{"formula": "bare amorphous HfO2", "case": "surface Hf atom (bonded to 5 O, and to O of the adsorbate; 1.9 Å below the adsorbate-free surface's top heavy atom) beside reacted H2O (split into OH (on Hf) and H (on O)), coverage 0.84 per nm²", "xc": "PBEsol ΔSCF on r2SCAN+rVV10 geometries", "remark": "its lab check passed, but had no case like this; one small patch, and a learned potential made the glass; other products may be lower; less sure for a transition metal in a compound", "hafnium 4f7/2 core-electron binding energy shift (ΔCEBE) from the same level in the substrate [eV]": -0.10}